DFT results

Formula & Space group & System & Theory & Electron work function [eV] \\
\hline
MnNi$_{3}$Sn$_{2}$ intermetallic & P-3m1, no. 164 & (0001) face & r2SCAN meta-GGA & 4.48 \\
calcium lanthanum germanide CaLaGe$_{3}$ & Fmmm, no. 69 & (111) face & r2SCAN meta-GGA & 3.38 \\
palladium silver sulfide PdAg$_{2}$S & Cmcm, no. 63 & (310) face & r2SCAN meta-GGA & 4.51 \\
molybdenum nickel phosphide MoNiP & P-62m, no. 189 & (20-21) face, non-spin-polarized & r2SCAN meta-GGA & 4.46 \\